DFT results

Calculations on near-surface diffusion of atomic N into the W(100) slab (starting at the energetically preferred surface site and ending at the preferred site in the first 2.15 Å below the surface, 1.2 N atoms/nm²) with r2SCAN+rVV10 + harmonic transition-state theory on rescaled rev-vdW-DF2 geometries and vibrations (remark: the same calculation in rev-vdW-DF2 missed its lab check) yield a log10 of the rate coefficient in 1/s at 200 °C of -38.3, a log10 of the rate coefficient in 1/s at 300 °C of -29.4 and a log10 of the rate coefficient in 1/s at 400 °C of -23.1. Calculations on H migration toward the interior of rhodium at its stepped (211) surface (9.9 H atoms per nm² adsorbed (7 per cell), weakest-bound atom only, from its best site no deeper than 2.15 Å to the best site in the 2.15–4.3 Å depth range, remaining H left on the surface, over-the-barrier only) with RPBE + harmonic transition-state theory on rescaled rev-vdW-DF2 geometries and vibrations (remark: not checked against measurements) yield a log10 of the rate coefficient in 1/s at 200 °C of 7.5, a log10 of the rate coefficient in 1/s at 300 °C of 8.4 and a log10 of the rate coefficient in 1/s at 400 °C of 9.1.